Computed values

When the Ti-terminated C49 TiSi2(010) / 3.2 O atoms per nm² / Si2-terminated C49 TiSi2(010) junction (written bottom/top, parallel close-packed rows) is calculated with r²SCAN (remark: an idealized interface), the oxygen net Bader charge per unit area is -4.6 e/nm².
We ran r²SCAN on MnP-type NiSi(010) with 7 O/nm² at its interface with another MnP-type NiSi(010) (written bottom/top, parallel close-packed rows) (remark: an idealized interface) and found that its oxygen net Bader charge per unit area is -12.0 e/nm².
When an interlayer of oxygen (28.6 atoms/nm²) sandwiched between two (001) surfaces of B20-type CoSi (written bottom/top, parallel close-packed rows) is calculated with r²SCAN (remark: an idealized interface; a lower structure may exist), the oxygen net Bader charge per unit area is -48.1 e/nm².
When CsCl-type NiAl(110) with 3.4 O/nm² at its interface with another CsCl-type NiAl(110) (written bottom/top, parallel close-packed rows) is calculated with r²SCAN (remark: an idealized interface), the oxygen net Bader charge per unit area is -6.2 e/nm².
When the bcc tungsten (110) junction containing 28.2 oxygen atoms per square nanometre at the interface (written bottom/top, parallel close-packed rows) is calculated with r²SCAN (remark: an idealized interface; a lower structure may exist), the oxygen net Bader charge per unit area is -30.4 e/nm².
We ran r²SCAN on the bcc molybdenum (001) junction containing 6.7 oxygen atoms per square nanometre at the interface (written bottom/top, parallel close-packed rows) (remark: an idealized interface) and found that its oxygen net Bader charge per unit area is -7.7 e/nm².